First-principles data

Q: What does DFT-PBEsol give for GaAl3N4 in P-43m (-2% biaxial strain in the (001) plane)?
A: The static dielectric constant ε_0 is 9.

Task: estimate the DFT-r2SCAN result for Cu3PS4 (copper thiophosphate) in Pmn21 (+6.75% shear strain between [100] and [001]).
Answer: static dielectric constant ε_0 10